Simulation summary

| Compound | System | Theory | Remark | Tantalum 4f7/2 electron binding energy below the Fermi level after calibration against a single experimental peak [eV] |
|---|---|---|---|---|
| distorted, bare (100) slab of cubic TaN | surface Ta atom (bonded to 5 N, and to C of the adsorbate; 0.7 Å below the adsorbate-free surface's top heavy atom) beside reacted SiMe3(NHSiMe3) (split into C3H10NSi (on Ta) and C3H9Si (on Ta)), θ = 0.65 nm⁻² | r²SCAN ΔSCF on r²SCAN+rVV10 geometries | its lab check passed, but had no case like this; the thin slab distorts; the surface is metastable, as it has a lower form; the slab is probably too thin, so it may be 0.4 eV off; its calibration, in a metal, may not carry over; other products may be lower | 23.93 |